First-principles data

O-site N complexed with added H near the boundary between amorphous Al2O3 and the (001) face of bixbyite In2O3, 2.5 Å inside the bixbyite In2O3 layer, measured from interface 1
functional: HISS
remark: one site in one model; the passivant doesn't stay bonded at the defect; its depth differs with its charge; not checked against measurements
energy required to remove the H atom to a free neutral atom at fixed defect charge +1: 4.49 eV
H removal energy referenced to the free atom at E_F = (E_c + E_v)/2 of bixbyite In2O3 (positive if bound): 3.61 eV

a single Cu adatom at a B step (with a triangular microfacet), with Ti in every second site of its edge, of Cu(111)
functional: transition-state theory on r2SCAN+rVV10 with PBEsol's prefactor
remark: this method missed its lab check on barriers; the slab's magnetism may be an artefact; the added element's arrangement is assumed
rate constant k(25 °C) per path for hops along the step's lower edge: 1.9 s⁻¹
rate constant k(100 °C) per path for hops along the step's lower edge: 530 s⁻¹
rate constant k(250 °C) per path for hops along the step's lower edge: 320000 s⁻¹
rate constant k(400 °C) per path for hops along the step's lower edge: 1.1e+07 s⁻¹

fluorinated Y2O3(111) surface of the bixbyite phase at a F coverage of 3.1 nm⁻², reaction Y(acac)2* + F* + Sn(acac)2(g) → Y(acac)3* + SnF(acac)(g) at a top Y atom (originally bonded to 3 O and 3 F), simulation cell with a 1.94 nm² cross-section parallel to the surface
functional: r2SCAN+rVV10
remark: not checked against measurements; a state may be metastable
ΔE_rxn for the ligand-uptake step: 0.34 eV

polar o-ZrO2 co-doped on the cation sublattice with Ca (3.12%) and Mo (3.12%), stress-free, one Zr30CaMoO64 SQS, homogeneous ferroelectric reversal, oxygen shifting across the cation planes via the Pbcm phase
functional: DFT-LDA
remark: the same calculation in r2SCAN+rVV10 missed its lab check; real films switch at far lower fields
E_c,int from the path's maximum slope, forward direction: 14.9 MV/cm
intrinsic coercive field for backward switching, from the steepest slope of the energy path: 15.6 MV/cm

AuAl2 (purple gold) (No. 225), CaF2-type, under uniaxial tensile stress along [110]
functional: r2SCAN meta-GGA
separation of the gold–aluminum neighbours most extended by the load at 12.5% applied tensile strain: 2.760 Å
separation of the gold–aluminum neighbours most extended by the load at 15% applied tensile strain: 2.799 Å
separation of the gold–aluminum neighbours most extended by the load at 17.5% applied tensile strain: 2.839 Å
separation of the gold–aluminum neighbours most extended by the load at 20% applied tensile strain: 2.879 Å
separation of the gold–aluminum neighbours most extended by the load at 22.5% applied tensile strain: 2.923 Å
separation of the gold–aluminum neighbours most extended by the load at 25% applied tensile strain: 2.966 Å

AgCdSb (No. 216), DFT-r2SCAN optimised crystal structure
functional: r2SCAN meta-GGA
remark: without dispersion, so weakly bound layers or chains may lie too far apart
average Fermi velocity: 9.15 ×10⁵ m/s

the reaction 3/2 [RhCl3]2(g) + 17/6 Si3H8(g) → Rh3Si4(s) + 9/2 SiCl2(g) + 34/3 H2(g)
functional: r2SCAN+rVV10//rev-vdW-DF2
remark: this method missed its lab check, putting depositions too far uphill
ΔE_el for the reaction: -10.91 eV
Gibbs reaction energy at 200 °C, all gases at 1 bar each: -17.55 eV
Gibbs reaction energy at 300 °C, all gases at 1 bar each: -18.78 eV
Gibbs reaction energy at 400 °C, all gases at 1 bar each: -20.02 eV

F on O's site in amorphous In-Ga-Zn oxide (In:Ga:Zn = 2:3:1), charge -1, as a fluoride ion, with two electrons trapped near it, with F bonded to In at 2.10 Å, Zn at 2.35 Å, In at 2.35 Å
functional: r2SCAN meta-GGA
remark: a learned potential made the glass; in a larger cell the conduction band may take its electrons
highest harmonic frequency from a partial Hessian of the defect atoms only: 371 1/cm
q_Bader of that F: -0.79 e

a-In-Ga-O (cation ratio In:Ga = 1:5), O atom (bonded to 1 In and 2 Ga; 3.52 Å from the defect) at an O vacancy (charge +2; the missing O was bonded to 3 Ga; nearest metals Ga at 1.7 Å, Ga at 2.1 Å, Ga at 2.2 Å, Ga at 2.4 Å and Ga at 3.2 Å)
functional: HSE06 on r2SCAN geometries
remark: such values missed their lab check; a learned potential made the glass
C_Q(¹⁷O): -5.25 MHz

Ag (elemental silver) (No. 225), kink in the [011]-oriented step on the (100) surface, non-reconstructed (29 -5 3) vicinal model, 11.5 Å between kinks, 10.4 Å terraces
functional: LDA on rescaled PBEsol geometries
remark: the same calculation in r2SCAN+rVV10 missed its lab check; not converged with the slab's thickness or the k-mesh
kink energy: 107 meV
average distance between independent, thermally generated kinks as estimated at 25 °C: 9.6 nm
average distance between independent, thermally generated kinks as estimated at 200 °C: 2.3 nm
average distance between independent, thermally generated kinks as estimated at 400 °C: 1.2 nm

gas-phase DEA reaction LaH2(NH2) + e⁻ → LaH(NH2)⁻ + H
functional: PBE0-D3(BJ)//ωB97X-D3(BJ)
remark: not checked against measurements
0 K thermochemical limit for the reaction: 2.18 eV

AlHI adsorbed on the Al-terminated Al3Ta(110) surface
functional: rev-vdW-DF2
remark: this method missed its lab check
formation energy relative to Al(s) and HI(g): -1.68 eV